According to r2SCAN+rVV10 shifted to the HSE06 gap, arsenic(III) oxide (C2, no. 5) has an onset of direct absorption at 1 per μm of 5.02 eV, a theoretical onset above band gap of 0.50 eV, an onset of direct absorption at 10 per μm of 5.11 eV, a direct absorption at 589 nm of 0.00 per μm and an efficiency of an ideal solar cell 0.5 μm thick by direct absorption of 0.0 %. At the r2SCAN+rVV10 shifted to the HSE06 gap level, C27H28AsI2PPd (P1) shows an onset of direct absorption at 1 per μm of 2.95 eV, a theoretical onset above band gap of 0.07 eV, an onset of direct absorption at 10 per μm of 2.95 eV, a direct absorption at 589 nm of 0.00 per μm and an efficiency of an ideal solar cell 0.5 μm thick by direct absorption of 4.9 %. According to r2SCAN+rVV10 shifted to the HSE06 gap, KSb4F13 (I4/m, no. 87) has an onset of direct absorption at 1 per μm of 6.15 eV, a theoretical onset above band gap of 0.14 eV, an onset of direct absorption at 10 per μm of 6.47 eV, a direct absorption at 589 nm of 0.00 per μm and an efficiency of an ideal solar cell 0.5 μm thick by direct absorption of 0.0 %. According to r2SCAN+rVV10 shifted to the HSE06 gap, Cu2Rb2GeCl6 (C2/m, no. 12) has an onset of direct absorption at 1 per μm of 3.09 eV, a theoretical onset above band gap of 0.22 eV, an onset of direct absorption at 10 per μm of 3.41 eV, a direct absorption at 589 nm of 0.00 per μm and an efficiency of an ideal solar cell 0.5 μm thick by direct absorption of 3.3 %. At the r2SCAN+U shifted to the HSE06 gap level, BaVO(H2PO4)(PO4)·H2O (P21/c, no. 14) shows an onset of direct absorption at 1 per μm of 4.02 eV, a theoretical onset above band gap of 0.11 eV, an onset of direct absorption at 10 per μm of 6.16 eV, a direct absorption at 589 nm of 0.00 per μm and an efficiency of an ideal solar cell 0.5 μm thick by direct absorption of 0.0 %. According to r2SCAN shifted to the HSE06 gap, copper germanate (Pbam, no. 55) has an onset of direct absorption at 1 per μm of 4.13 eV, a theoretical onset above band gap of 0.11 eV, an onset of direct absorption at 10 per μm of 4.36 eV, a direct absorption at 589 nm of 0.00 per μm and an efficiency of an ideal solar cell 0.5 μm thick by direct absorption of 0.0 %. At the r2SCAN+U+rVV10 shifted to the HSE06 gap level, NiCs2O2 (I4/mmm, no. 139) shows an onset of direct absorption at 1 per μm of 4.21 eV, a theoretical onset above band gap of 0.03 eV, an onset of direct absorption at 10 per μm of 4.26 eV, a direct absorption at 589 nm of 0.00 per μm and an efficiency of an ideal solar cell 0.5 μm thick by direct absorption of 0.0 %. At the r2SCAN+U+rVV10 shifted to the HSE06 gap level, MnPbK2I6 (R-3, no. 148) shows an onset of direct absorption at 1 per μm of 3.33 eV, a theoretical onset above band gap of 0.17 eV, an onset of direct absorption at 10 per μm of 3.49 eV, a direct absorption at 589 nm of 0.00 per μm and an efficiency of an ideal solar cell 0.5 μm thick by direct absorption of 2.1 %. According to r2SCAN shifted to the HSE06 gap, PdBaO3 (P63/mmc, no. 194) has an onset of direct absorption at 1 per μm of 3.83 eV, a theoretical onset above band gap of 0.67 eV, an onset of direct absorption at 10 per μm of 3.93 eV, a direct absorption at 589 nm of 0.00 per μm and an efficiency of an ideal solar cell 0.5 μm thick by direct absorption of 0.4 %. At the r2SCAN+rVV10 shifted to the HSE06 gap level, Pa2OBr8 (Immm, no. 71) shows an onset of direct absorption at 1 per μm of 3.29 eV, a theoretical onset above band gap of 0.06 eV, an onset of direct absorption at 10 per μm of 3.54 eV, a direct absorption at 589 nm of 0.00 per μm and an efficiency of an ideal solar cell 0.5 μm thick by direct absorption of 2.3 %. At the r2SCAN shifted to the HSE06 gap level, AgCaPO4 (Cmcm, no. 63) shows an onset of direct absorption at 1 per μm of 4.96 eV, a theoretical onset above band gap of 1.17 eV, an onset of direct absorption at 10 per μm of 6.63 eV, a direct absorption at 589 nm of 0.00 per μm and an efficiency of an ideal solar cell 0.5 μm thick by direct absorption of 0.0 %. According to r2SCAN+rVV10 shifted to the HSE06 gap, LiNO2·H2O (P21/c, no. 14) has an onset of direct absorption at 1 per μm of 4.86 eV, a theoretical onset above band gap of 0.06 eV, an onset of direct absorption at 10 per μm of 6.62 eV, a direct absorption at 589 nm of 0.00 per μm and an efficiency of an ideal solar cell 0.5 μm thick by direct absorption of 0.0 %. At the r2SCAN+rVV10 shifted to the HSE06 gap level, K3ICl2 (P-3m1, no. 164) shows an onset of direct absorption at 1 per μm of 5.03 eV, a theoretical onset above band gap of 0.25 eV, an onset of direct absorption at 10 per μm of 6.29 eV, a direct absorption at 589 nm of 0.00 per μm and an efficiency of an ideal solar cell 0.5 μm thick by direct absorption of 0.0 %. At the r2SCAN shifted to the HSE06 gap level, PuCa2NaF8 (I4/mmm, no. 139) shows an onset of direct absorption at 1 per μm of 3.68 eV, a theoretical onset above band gap of 0.04 eV, an onset of direct absorption at 10 per μm of 6.98 eV, a direct absorption at 589 nm of 0.00 per μm and an efficiency of an ideal solar cell 0.5 μm thick by direct absorption of 0.2 %. At the r2SCAN shifted to the HSE06 gap level, K3B12H12Br (R-3m, no. 166) shows an onset of direct absorption at 1 per μm of 6.38 eV, a theoretical onset above band gap of 0.20 eV, an onset of direct absorption at 10 per μm of 7.17 eV, a direct absorption at 589 nm of 0.00 per μm and an efficiency of an ideal solar cell 0.5 μm thick by direct absorption of 0.0 %. At the r2SCAN+rVV10 shifted to the HSE06 gap level, C18H14F4I2N4 (C2/m, no. 12) shows an onset of direct absorption at 1 per μm of 4.27 eV, a theoretical onset above band gap of 0.62 eV, an onset of direct absorption at 10 per μm of 4.60 eV, a direct absorption at 589 nm of 0.00 per μm and an efficiency of an ideal solar cell 0.5 μm thick by direct absorption of 0.1 %.